When p-type conduction in Bi4 S1 Se5 (C2/m, #12) is calculated with r2SCAN+SOC (remark: The undoped crystal's own electrons and holes change the coefficient by 10 μV/K or more up to 10²⁰ per cm³ at 300 K, up to 10²¹ at 600 K and up to 10²¹ at 900 K, and the second set's often at heavier doping and lower temperature too. Those values, of which some even have their sign reversed, hang on the overlap, and on giving electrons and holes the same relaxation time. r2SCAN can close a real gap. HSE06 gives these bands a gap of 0.07 eV), the maximum PF/τ at 300 K is 11 ×10¹⁰ W/(m K² s), the maximum PF/τ at 600 K is 25 ×10¹⁰ W/(m K² s) and the maximum PF/τ at 900 K is 20 ×10¹⁰ W/(m K² s).
We ran HSE06+SOC on p-type conduction in Al1 B1 O4 Sr1 (Pccn, #56) (remark: The holes are so heavy that they may hop rather than move in bands, which the calculation assumes) and found that its maximum PF/τ at 300 K is 9.9 ×10¹⁰ W/(m K² s) and its maximum PF/τ at 600 K is 9.9 ×10¹⁰ W/(m K² s).
When holes in W2MoTe4Se2 (P3m1) is calculated with r2SCAN+SOC (remark: The undoped crystal's own electrons and holes change the coefficient by 10 μV/K or more up to 10¹⁸ per cm³ at 300 K, up to 10¹⁹ at 600 K and up to 10²⁰ at 900 K, and the second set's often at heavier doping and lower temperature too. Those values, of which some even have their sign reversed, hang on the gap, and on giving electrons and holes the same relaxation time. r2SCAN usually makes a gap too narrow. HSE06 gives these bands a gap of 0.38 eV), the maximum S²σ/τ at 600 K for abs(S) ≥ 100 μV/K is 3.6 ×10¹⁰ W/(m K² s).
We ran r2SCAN+SOC on p-type conduction in Ca4 O9 Ta2 (P-3c1, #165) (remark: The holes are so heavy that they may hop rather than move in bands, which the calculation assumes) and found that its maximum PF/τ at 900 K is 3.7 ×10¹⁰ W/(m K² s).
When conduction electrons in Ca1 Sr2 Te3 (P-3m1, #164) is calculated with HSE06+SOC, the maximum PF/τ at 300 K is 10 ×10¹⁰ W/(m K² s), the maximum PF/τ at 600 K is 27 ×10¹⁰ W/(m K² s) and the maximum PF/τ at 900 K is 49 ×10¹⁰ W/(m K² s).
We ran r2SCAN+SOC on p-type conduction in Ag1 C2 N3 (P3_121, #152) and found that its maximum PF/τ at 300 K is 11 ×10¹⁰ W/(m K² s), its maximum PF/τ at 600 K is 18 ×10¹⁰ W/(m K² s) and its maximum PF/τ at 900 K is 19 ×10¹⁰ W/(m K² s).
When p-type conduction in Cs2 I6 Pt1 (Fm-3m, #225) is calculated with HSE06+SOC, the maximum PF/τ at 300 K is 17 ×10¹⁰ W/(m K² s), the maximum PF/τ at 600 K is 42 ×10¹⁰ W/(m K² s) and the maximum PF/τ at 900 K is 55 ×10¹⁰ W/(m K² s).
We ran r2SCAN+SOC on conduction electrons in Ba2 S6 Ta1 Zr1 (P2_1/c, #14) (remark: The undoped crystal's own electrons and holes change the coefficient by 10 μV/K or more up to 10²¹ per cm³ at 300 K, up to 10²¹ at 600 K and up to 10²¹ at 900 K, and the second set's often at heavier doping and lower temperature too. Those values hang on the overlap, and on giving electrons and holes the same relaxation time. r2SCAN can close a real gap. HSE06 gives these bands no gap) and found that its maximum PF/τ at 600 K is 7.0 ×10¹⁰ W/(m K² s).